DFT results

With rVV10, we obtain for Cu2TeI6 [R-3, rhombohedral] a formation energy of -0.46 eV/atom.
With TM, we obtain for Zr2SnPtTe8 [P3m1] (remark: doubtful: it includes the strain energy of another functional's geometry) a formation energy of -0.61 eV/atom.
With r2SCAN meta-GGA, we obtain for SrPbSSe [P4/mmm, tetragonal] a formation energy of -1.54 eV/atom.
With HSE06 hybrid DFT, we obtain for Ta4CP [C2/m, monoclinic] a formation energy of -0.53 eV/atom.
With DFT (PBEsol), we obtain for InAlGa2AsSb3 [Pm, monoclinic] a formation energy of -0.12 eV/atom.
With rev-vdW-DF2, we obtain for IrPtRu2Ni4Si4 [I4mm, tetragonal] a formation energy of -0.48 eV/atom.
With r2SCAN meta-GGA, we obtain for Pb3HgS2Te2 [P3m1] a formation energy of -0.35 eV/atom.
Calculations on Cr2IrAu5 [I4/mmm, tetragonal] with HSE06 hybrid DFT yield a formation energy of 0.00 eV/atom.
Calculations on Mg4PtZnGe2 [P-6m2, hexagonal] with HSE06 hybrid DFT yield a formation energy of -0.27 eV/atom.
With vdW-DF-cx, we obtain for Pd3TeS3Se2 [Cm] (remark: doubtful: it includes the strain energy of another functional's geometry) a formation energy of -0.32 eV/atom.
Calculations on Cs4KClI4 [Immm] with DFT (PBEsol) yield a formation energy of -1.74 eV/atom.
With DFT-LDA, we obtain for ordered Sr0.5Ca0.5Cl [R-3m, rhombohedral] a formation energy of -1.92 eV/atom.